formula; space group; system; method; remark; result
CH4 adsorbed on I-precovered Ru(0001) with 5.9 I atoms per nm²; -; cell cross-section 1.02 nm^2; optB88-vdW//rev-vdW-DF2; the same calculation in rev-vdW-DF2 missed its lab check on clean surfaces; "E_ad (negative = bound) -0.29 eV; adsorption energy relative to that on the clean surface (positive = destabilized) -0.13 eV"
a-In–Ga–Zn–O with cation ratio In:Ga:Zn = 2:1:1; -; Zn atom (bonded to 5 O at 1.98 to 2.22 Å), defect-free quenched configuration #1; r²SCAN; "such values missed their lab check; a learned potential made the glass"; "nuclear quadrupole coupling constant C_Q of ⁶⁷Zn 18.1 MHz; EFG tensor asymmetry 0.30"
LiPt; P-6m2; r2SCAN structure; PBEsol + Boltzmann transport with a constant mean free path; not checked against measurements; "orbital MR (B ⊥ I, Bλ = 100 T nm, three-axis average) 0.41 %; orbital MR (B ⊥ I, Bλ = 1000 T nm, three-axis average) 15 %; three-axis-averaged longitudinal orbital magnetoresistance at Bλ = 100 T·nm 0.010 %; three-axis-averaged longitudinal orbital magnetoresistance at Bλ = 1000 T·nm 0.38 %"
NbSi2; P6222, no. 180; exchange of a host Nb atom with a neighboring Nb vacancy, jump distance 3.25 Å, fractional displacement (0.5, 0, -0.33); GGA-PBEsol; not checked against measurements; migration energy E_m 4.82 eV